Compound  Space group  Case  Theory  Cohesive stress at a rigid separation of 0.25 Å [GPa]  Cohesive stress at a rigid separation of 0.38 Å [GPa]  Cohesive stress at a rigid separation of 0.45 Å [GPa]  Cohesive stress at a rigid separation of 0.65 Å [GPa]  Cohesive stress at a rigid separation of 0.9 Å [GPa]  Cohesive stress at a rigid separation of 1.4 Å [GPa]
copper (Cu)  Fm-3m, #225  (111) cleavage through a layer of substitutional In on Cu sites, In areal density 18.09 nm⁻², i.e. 1 per 2D primitive cell, uncharged cell, interlayer spacing 2.06 Å at the cut  DFT-r2SCAN  6.77  7.33  7.21  6.33  5.14  3.76